Simulation summary

Crystal  Space group  Case  Method  Remark  Formation energy relative to that of interstitial N next to a vacancy of Al, vacancy on the 4i Al site whose nearest neighbor is Cu at 2.50 Å [eV]
CuAl  C2/m  N at a vacancy of Cu near Cu on Al's site, replacing one 4i Al atom whose nearest neighbor is Cu at 2.50 Å, cell with β = 125°  GGA-PBEsol  not checked against measurements  -1.07